Computed values

1. SiH3Br (Cmc21): DFT (LDA) mean atomic volume 14.8 Å^3/atom
2. NiCoCaSi2 (I-4m2): PBEsol+SOC computed band gap Eg 0.00 eV
3. Nb2SSeTe2 (P3m1), P3m1 order with 20% unlike pairs: DFT-HSE06 (remark: doubtful: it includes the strain energy of another functional's geometry) relative energy vs. the P3m1 ordering with 0% heteroatomic pairs -0.148 meV atom⁻¹
4. Mn2Pt3Ni3 (P1): MS-PBEl (remark: doubtful: it includes the strain energy of another functional's geometry) ΔHf -0.15 eV atom⁻¹
5. Al6NiRhCo4 (Imm2), +1% uniaxial strain along [001]: DFT-r2SCAN (remark: doubtful) mean atomic volume 11.9 Å^3/atom
6. AlAgSe2O8 (C2/m): DFT-HSE06 lattice parameter a 8.236 angstrom, unit cell dimension b 5.300 angstrom, lattice parameter c 7.610 angstrom, ρ 4.208 g/cm³, mean nearest-neighbour distance 1.708 angstrom, ∠(a, c) of the conventional cell 88.26 degrees
7. ZnNb5 (P4/mmm): DFT (LDA) (remark: doubtful: it includes the strain energy of another functional's geometry) ΔHf 0.08 eV atom⁻¹
8. CoFe3Ta2 (R-3m), spins up-up-down: DFT-r2SCAN average DOS within approximately ±0.2 eV of the Fermi level 0.832 states/eV per atom, spin polarisation of the electronic states near the Fermi level 19.26 %, maximum site-projected spin moment 2.785 μ_B
9. Ni2Pt3Fe (P1), Cm order: DFT-PBEsol magnetic moment 0.89 μ_B/atom
10. MnPdRhFe (I-4m2), at 9 GPa: DFT-PBEsol mean atomic volume 12.6 Å^3/atom
11. Au2KCsCl8 (C2): mBJ computed band gap Eg 2.74 eV
12. AlCu4Y5 (P4/mmm), on the lattice of Sc5Cu4Al: DFT-HSE06 average DOS within approximately ±0.2 eV of the Fermi level 0.369 states/eV per atom
13. P (P42/mnm): HSE06+D3(BJ) computed band gap Eg 0.00 eV; vs experiment: P (bulk phosphorene (black phosphorus)): band gap 0.3 eV (298 K, bulk)
14. Ga3BN2P2 (P3m1): vdW-DF2 ΔHf -0.17 eV atom⁻¹
15. TaLi7O6 (R3), +0.5% biaxial strain in the (10-10) plane: GLLB-SC (remark: doubtful) electron effective mass 3.85 m₀
16. Sn4Ge4SeSTe6 (P-1), +1.2% biaxial strain in the (001) plane: AM05 computed lowest direct band-gap energy E_dir 0.161 eV